DFT results

We ran r2SCAN on HSE06 geometries on Au_Mg in MgO (charge +1, spin 1, about Oh symmetry) and found that its total net spin on gold atoms is 0.89 electrons, its total net spin on magnesium atoms is 0.02 electrons and its total net spin on oxygen atoms is 1.09 electrons. When an Au_Si-Li_i pair in Si (0 charge state, spin-1, near-C_3v symmetry) is calculated with DD-PBE0 on HSE06 geometries (remark: the ground state is unsure), the total net spin on gold atoms is 0.33 electrons, the total net spin on lithium atoms is 0.03 electrons and the total net spin on silicon atoms is 1.64 electrons.